HSE06 with r²SCAN's spin-orbit shift gives 1L-PbI₂/1L-PtSeS a theoretical energy gap of PtSeS of 2.11 eV and a theoretical energy gap of PbI₂ of 2.54 eV.